formula  space group  case  method  remark  E_surf [J m⁻²]
Pt2YB  P6_222  (11-23)-oriented surface  r²SCAN  -  1.9
RhCoTi2  P4/mmm  (114)-oriented surface  r²SCAN  -  2.3
AlLa3O6  Cmc2_1  (221)-oriented surface  r²SCAN  may be polar  1.0
InPd4Sc3  Im-3m  (110)-oriented surface  r²SCAN  -  1.1
CdSnSbP  Cc  (110) surface  r2SCAN+rVV10  may be polar  0.7
WSrN3  P1  (01-1)-oriented surface  r²SCAN  may be polar  1.2
Ho2MgTe4  Fd-3m  (311) surface  r2SCAN+rVV10  -  0.7
Heusler InNi2Mg  -  (221)-oriented surface, no spin  r²SCAN  -  1.4